Computed values

With r2SCAN+rVV10, we obtain for K2LiPaTe4 in P2/m an electron mass (along b) of 3.9 m_e.